DFT results

trigonal Te [P3121], N on Te's site by r²SCAN+rVV10 -> nearest-neighbour N–Te distance, charge state -1 2.00 Å, displacement of N from the lattice site in charge state -1 0.65 Å